Simulation summary

At the DFT-HSE06 level, TaCuSn in P63/mmc shows a volume of 17 Å^3/atom. According to PET-OMAD-S (machine-learned potential), InSbS4 in C2/m has an arithmetic mean of the Voigt and Reuss shear moduli of 17.03 GPa, a modulus of elasticity (Hill average) of 41.95 GPa, a Poisson's ratio (Hill) of 0.232, a polycrystalline longitudinal sound velocity of 3.322 km s⁻¹, a transverse wave speed c$_{T}$ in a polycrystalline solid of 1.963 km s⁻¹ and a θ$_{D}$ from the mean sound velocity of 228.2 K.